Computed values

We ran r²SCAN+rVV10, for the best-conducting or the mean polarisation on ScMg2Sn (space group P4/mmm) (remark: above a zero of ε1 at 1.29 eV that is too damped to count) and found that its energy of the lowest plasmon for the best-conducting or the mean polarisation is 13.32 eV.
We ran phonons at Γ and the response to a field (r²SCAN+rVV10) on wurtz-kesterite Li2ZnSnS4 and found that its static permittivity, as AMSET was given it is 7.3 and its polar phonon's effective energy is 43 meV.
When Co2V2O7 (space group P21/c) is calculated with HSE, the calculated band gap is 3.26 eV.
When NiIn2GeO6 (space group P21/c) is calculated with r²SCAN+U, the formation energy is -1.76 eV/atom.
We ran Boltzmann equation in r²SCAN on Er2Ti2O5S2 (space group I4/mmm) and found that its share of the lattice thermal conductivity that is tunnelling between modes at 300 K by the Boltzmann equation in r2SCAN is 7.37 %, its ratio of the best direction's lattice thermal conductivity to the worst's at 300 K by the Boltzmann equation in r2SCAN is 2.18, its lattice thermal conductivity in its worst direction at 300 K by the Boltzmann equation in r2SCAN is 3.51 W/(m K), its mean width of the phonons, as a share of their frequency, in r2SCAN at 300 K is 3.0 % and its mean lattice thermal conductivity in r2SCAN at 300 K is 6.26 W/(m K).
We ran r²SCAN on Cu4HfSe4 (space group I-42m) and found that its lattice thermal conductivity along a at 300 K by the Boltzmann equation in r2SCAN is 2.42 W/(m K), its lattice thermal conductivity along b at 300 K by the Boltzmann equation in r2SCAN is 2.42 W/(m K), its lattice thermal conductivity along c at 300 K by the Boltzmann equation in r2SCAN is 1.89 W/(m K), its free path beyond which half of the heat is carried at 300 K by the Boltzmann equation in r2SCAN is 57.0 nm, its mean lattice thermal conductivity with one isotope of each element at 300 K by the Boltzmann equation in r2SCAN is 2.25 W/(m K) and its share of the heat-carrying phonons' scattering that is by four-phonon collisions at 300 K by the Boltzmann equation in r2SCAN is 10.9 %.
We ran r²SCAN on K2Cd(CO3)2 (space group R-3m) and found that its magnetic moment is 0.00 μB/atom.
We ran HSE on α-PbO2-type GeO2 and found that its lattice thermal conductivity in its best direction at 300 K by the Boltzmann equation in HSE06 is 30.63 W/(m K) and its rise in the lattice thermal conductivity in HSE06 at 300 K with one isotope of each element is 3.77 %.
We ran r²SCAN on Fe2AlB2 (space group Cmmm) and found that its density is 5.89 g/cm³, its energy above competing phases is 7 meV/atom, its cohesive energy is 5.37 eV/atom and its states at Fermi level is 0.13 per eV per atom.
We ran r²SCAN+DMFT at 600 K with a fixed double counting on Fe4Pt5 (space group I4/mmm) and found that its resistivity's change with a tenth of the assumed scattering rate is 7 %, its paramagnet's power factor at 600 K by DMFT is 1.7 μW/(cm K²) and its paramagnet's electronic thermal conductivity at 600 K by DMFT is 18.5 W/(m K).
We ran GGA-PBEsol on ScW2Al4 (space group I4/mmm) and found that its volume is 16.3 Å³/atom.
We ran Boltzmann equation in r²SCAN on ZnGaAsS (space group R3m) and found that its share of the lattice thermal conductivity that is tunnelling between modes at 300 K by the Boltzmann equation in r2SCAN is 0.54 %, its ratio of the lattice thermal conductivity in r2SCAN at 300 K in the best direction to that in the worst is 1.02, its lattice thermal conductivity in r2SCAN at 300 K in the worst direction is 19.94 W/(m K), its mean width of the phonons, as a share of their frequency, in r2SCAN at 300 K is 1.4 % and its mean lattice thermal conductivity at 300 K by the Boltzmann equation in r2SCAN is 20.26 W/(m K).